First-principles data

SiO2/4H-SiC(1-100), O vacancy (charge +2; 2.6 Å into the amorphous SiO2 from the interface; nearest its centre are Si at 2.0 Å, Si at 2.1 Å and O at 2.1 Å) in a stack | PBEsol on HSE06 geometries (remark: atoms' shifts narrowly missed their lab check; one small model of the interface) | defect-induced Si 2p BE shift in the initial-state approximation (one atom, 2.0 Å from the defect center) 2.11 eV | defect-induced Si 2p BE shift in the initial-state approximation (one atom, 2.1 Å from the defect center) 2.74 eV | defect-induced O 1s BE shift in the initial-state approximation (one atom, 2.1 Å from the defect center) 2.61 eV | defect-induced O 1s BE shift in the initial-state approximation (one atom, 2.2 Å from the defect center) 2.26 eV | defect-induced O 1s BE shift in the initial-state approximation (one atom, 2.4 Å from the defect center) 2.52 eV | defect-induced O 1s BE shift in the initial-state approximation (one atom, 2.7 Å from the defect center) 1.92 eV
ZrO2/SiO2 on a (001)-oriented silicon substrate, Si dangling bond (backed by two Si and one O) (charge +1; 1.0 Å into the Si from the Si/SiO2 interface at the channel's lower face; nearest its centre are Si at 0.0 Å, O at 1.6 Å and Si at 2.3 Å) in a stack | PBEsol on HSE06 geometries (remark: atoms' shifts narrowly missed their lab check; one small model of the interface) | defect-induced Si 2p BE shift in the initial-state approximation (one atom, 3.7 Å from the defect center) 0.29 eV | initial-state contribution to the defect-induced Si 2p binding-energy shift ΔEB, averaged over 2 atoms at a distance of 3.8 Å from the defect center 0.29 eV | defect-induced Si 2p BE shift in the initial-state approximation (one atom, 3.9 Å from the defect center) 0.29 eV | defect-induced ΔEB(Si 2p) (initial state, one atom 4.0 Å from the defect center, lower of 2 distinct values there) 0.26 eV | defect-induced initial-state Si 2p binding-energy shift for one atom 4.0 Å from the defect center (higher-valued of 2 site types at that distance) 0.34 eV | defect-induced O 1s BE shift in the initial-state approximation (one atom, 4.1 Å from the defect center) 0.24 eV